Simulation summary

We ran transition-state theory on HSE06-D3(BJ)//r2SCAN+rVV10 on the reaction C2H4(g) → C2H4* (addition to dangling bonds; one C atom bonds to each site) at neighbouring atoms of two dimers in one row (bare Si and bare Si) on unpassivated, adsorbate-free Si(001) surface, 2×1 (surface cell area 2.36 nm²) (remark: r2SCAN+rVV10 missed its lab check on barriers; a state with two lone dangling bonds may have a lower, spin-polarized form) and found that its log₁₀ of the rate of crossing the barrier from the gas, per free site, in s⁻¹, at p = 1 Torr and T = 800 °C is 4.4, its log₁₀ of the rate of crossing the barrier from the gas, per free site, in s⁻¹, at p = 1 Torr and T = 1000 °C is 4.1, its log10 of the rate constant in s⁻¹ from the adsorbed state at 400 °C is 10.8, its log10 of the rate constant in s⁻¹ from the adsorbed state at 600 °C is 11.3, its log10 of the rate constant in s⁻¹ from the adsorbed state at 800 °C is 11.5 and its log10 of the rate constant in s⁻¹ from the adsorbed state at 1000 °C is 11.7.

We ran transition-state theory on RPBE//r2SCAN+rVV10 on the etch step (*O)SiF3 + H2O(g) → *OH + SiF3(OH)(g) (H2O breaking the last Si-O back bond) on α-cristobalite SiO2 cut along the (101) plane and hydroxylated to 4.9 Q³ Si–OH groups per nm² (1.63 nm² supercell) (remark: r2SCAN+rVV10 missed its lab check on barriers) and found that its base-10 logarithm of the reaction rate in s⁻¹ per unoccupied site, starting from the gaseous reactant at 1 Torr and 25 °C is -20.4, its base-10 logarithm of the reaction rate in s⁻¹ per unoccupied site, starting from the gaseous reactant at 1 Torr and 250 °C is -11.2 and its base-10 logarithm of the reaction rate in s⁻¹ per unoccupied site, starting from the gaseous reactant at 1 Torr and 600 °C is -6.1.

We ran transition-state theory on HSE06-D3(BJ)//r2SCAN+rVV10 on the reaction Si2H6(g) → Si2H5* + H* (dissociative adsorption) at the two atoms of one dimer (bare Si and bare Si) on clean Si(001)-2x1, one subsurface Ge just under the site (surface cell area 2.36 nm²) (remark: r2SCAN+rVV10 missed its lab check on barriers) and found that its log₁₀ of the rate of crossing the barrier from the gas, per free site, in s⁻¹, at p = 1 Torr and T = 600 °C is 4.3, its log₁₀ of the rate of crossing the barrier from the gas, per free site, in s⁻¹, at p = 1 Torr and T = 800 °C is 3.8, its log₁₀ of the rate of crossing the barrier from the gas, per free site, in s⁻¹, at p = 1 Torr and T = 1000 °C is 3.5, its log10 of the rate constant in s⁻¹ from the adsorbed state at 400 °C is 10.1, its log10 of the rate constant in s⁻¹ from the adsorbed state at 600 °C is 10.4 and its log10 of the rate constant in s⁻¹ from the adsorbed state at 800 °C is 10.6.

We ran transition-state theory on RPBE//r2SCAN+rVV10 on the etch step (*Ge)(*GeH)2GeH + HF(g) → (*Ge)(*GeH)GeHF + *GeH2 (HF breaking the Ge-Ge chain bond) on Ge(110), with one H on each top Ge atom (1.36 nm² cell) (remark: r2SCAN+rVV10 missed its lab check on barriers) and found that its base-10 logarithm of the reaction rate in s⁻¹ per unoccupied site, starting from the gaseous reactant at 1 Torr and 25 °C is -29.8, its base-10 logarithm of the reaction rate in s⁻¹ per unoccupied site, starting from the gaseous reactant at 1 Torr and 250 °C is -15.6 and its base-10 logarithm of the reaction rate in s⁻¹ per unoccupied site, starting from the gaseous reactant at 1 Torr and 600 °C is -7.9.